Calculated properties

Q: What does DFT-PBEsol give for atomic carbon adsorbed on the (0001) surface of Ru (P63/mmc, #194) (unreconstructed vicinal (01-19) surface, close-packed A-type step (square microfacet), alternating A and B steps, average terrace width 10.5 Å, one C per 8.1 Å of step length, C at a step site bound to 1 step-edge Ru)?
A: The vertical position with respect to the bulk-terminated step edge (positive upward) is 1.46 Å, the signed horizontal distance from the ideal, unrelaxed step edge (downhill positive) is 0.81 Å and the shortest C-Ru interatomic distance is 1.69 Å.

Q: What does DFT-PBEsol give for atomic oxygen adsorbed on the (111) surface of Cu (Fm-3m, #225) (O in an hcp site at the close-packed B-type step (triangular microfacet) of unreconstructed vicinal (332), coordinated to 1 step-edge Cu and 2 terrace Cu, terrace width 11.7 Å, one O per 7.6 Å of step)?
A: The vertical position with respect to the bulk-terminated step edge (positive upward) is 1.12 Å, the signed horizontal distance from the ideal, unrelaxed step edge (downhill positive) is -1.38 Å and the shortest O-Cu interatomic distance is 1.87 Å.